crystal, system, theory, remark, quadrupole coupling C_Q of ¹⁷O [MHz]
InGaZnO4 quenched into the amorphous state at 3 K ps⁻¹, "O atom (bonded to 1 In and 3 Zn at 1.89 to 2.47 Å), defect-free quenched configuration #3", r2SCAN with semicore states, such values missed their lab check; a learned potential made the glass, 2.49